Simulation summary

We ran r2SCAN+D4 on a nanosheet of copper(II) chloride (uniaxial strain ε_yy = -2.4%, y in-plane and ⊥ shortest lattice vector) and found that its calculated energy gap is 0.82 eV. We ran HSE06 on tetragonal MnNi4Ge6 (space group I-42m) and found that its calculated energy gap is 0.00 eV.